With RPBE on rescaled r2SCAN geometries, we obtain for an unsupported nanowire of diameter 0.95 nm with its axis along [001], made of TiAl (titanium aluminide) (P4/mmm) (indices of the four-atom cell, 18 atoms per repeat, as Al9Ti9) (remark: another spin state competes) a largest atomic magnetic moment of 1.11 μB, a lowest atomic magnetic moment (negative if opposed to the largest) of -0.02 μB and a net sum of the atomic magnetic moments (per 18-atom cell) of 4.73 μB.
With rev-vdW-DF2, we obtain for SiH2Br2 adsorbed on Si-terminated C49-TiSi2(021) (axes a < c < b) (remark: this method missed its lab check; some starts fell apart, so it may be short-lived) an adsorption energy (negative if bound) of -0.40 eV and a formation energy (against HBr(g), SiH4(g) and H2(g)) of -1.92 eV.
With BEEF-vdW on rev-vdW-DF2 geometries, we obtain for an ordered monolayer of the carboxylic acid C13H26O2 (R-COOH → RCOO* + H*, R = dodecyl, H* on a surface anion) on bare (101) surface of anatase TiO2 (remark: this kind of calculation missed its lab check) a packing density with the lowest energy per molecule (out of 2.58, 3.45 and 5.17) of 2.58 molecules/nm².
Calculations on the gas-phase electron-impact dissociative ionization e + MoCl2(OH) → MoCl(OH)⁺ + Cl + 2e with ωB97M-V//ωB97X-D3(BJ) (remark: not checked against measurements) yield a thermochemical threshold energy at 0 K of 12.06 eV.
With binary-encounter-Bethe (BEB) theory on Hartree-Fock orbitals with an ωB97M-V threshold, we obtain for gaseous BH2Br (name: bromoborane) (remark: not checked against measurements) a total electron-impact ionization cross section at 100 eV of 6.17 Å², a total electron-impact ionization cross section at 200 eV of 4.64 Å², a total electron-impact ionization cross section at 500 eV of 2.61 Å² and a total electron-impact ionization cross section at 1000 eV of 1.55 Å².
With ωB97X-D3(BJ), we obtain for the transition state of the gas-phase reaction Si(CH3)3(N(CH3)2) + Si(CH3)(OSiH3)3 → Si(CH3)4 + Si(OSiH3)3(N(CH3)2) (singlet path; second reactant: a molecular model of a methyl; surface modeled: a low-k organosilicate) a Si-N distance (breaking bond) of 1.95 Å, a Si-N Mayer bond order (breaking bond) of 0.62, a Si-C distance (breaking bond) of 2.47 Å, a Si-C Mayer bond order (breaking bond) of 0.33, a Si-C distance (forming bond) of 2.18 Å and a Si-C Mayer bond order (forming bond) of 0.68.
With r2SCAN, we obtain for an O atom (bonded to 2 In, 1 Ga and 1 Zn at 1.88 to 2.35 Å) in amorphous indium gallium zinc oxide with an atomic ratio of In:Ga:Zn = 4:1:1 (pristine, quenched model 3) (remark: such values missed their lab check; a learned potential made the glass) a quadrupole coupling C_Q of ¹⁷O of 4.68 MHz and a field-gradient asymmetry η of 0.74.
With B2GP-PLYP-D3(BJ)//ωB97X-D3(BJ), we obtain for the gas-phase ion-pair formation e⁻ + Nb(NtBu)Br2 → NbBr2⁻ + NtBu⁺ (rearranged) + e⁻ (remark: not checked against measurements; a ground state's spin is unsure) a thermochemical threshold energy at 0 K of 10.23 eV.
Calculations on the gas-phase oxidative addition CoCp(CO) + H2O → CoHCp(OH)(CO) with PBE0-D3(BJ)//ωB97X-D3(BJ) (remark: the same calculation in ωB97M-V missed its lab check on activation energies) yield an activation enthalpy at 298 K (from separated reactants, singlet path) of 111.4 kJ/mol.
Calculations on the gas-phase reaction AlMe3(PH3) → AlMe3 + PH3 with a collision-limit estimate on PBE0-D3(BJ) (remark: not checked against measurements) yield a log10 of an upper bound on the high-pressure rate constant in s⁻¹ (200 °C) of 12.1 and a log10 of an upper bound on the high-pressure rate constant in s⁻¹ (300 °C) of 12.9.
Calculations on the transfer of one I atom from adsorbed Al(Me-amd)I2 to the Al/Co-terminated CoAl(110) surface to give adsorbed Al(Me-amd)I (Me-amd: N,N'-dimethylacetamidinate) with harmonic transition-state theory on r2SCAN+rVV10//rev-vdW-DF2 (remark: the same calculation in rev-vdW-DF2 missed its lab check on barriers; a bond is so stretched that an adsorbate may be little more than its pieces; the slab's lower magnetic state isn't used) yield a log10 of the backward rate constant in s⁻¹ (300 °C, per site at unit coverages) of 7.0.
With r2SCAN + Boltzmann transport with a constant mean free path, we obtain for TiAs2-type hafnium diantimonide (r2SCAN-relaxed structure, c < a < b) (remark: not checked against measurements) a transverse orbital magnetoresistance Δρ/ρ (averaged over three axes, with field times mean free path at 100 T nm) of 3.9 %, a transverse orbital magnetoresistance Δρ/ρ (averaged over three axes, with field times mean free path at 1000 T nm) of 120 %, a longitudinal orbital magnetoresistance Δρ/ρ (averaged over three axes, with field times mean free path at 100 T nm) of 1.2 % and a longitudinal orbital magnetoresistance Δρ/ρ (averaged over three axes, with field times mean free path at 1000 T nm) of 13 %.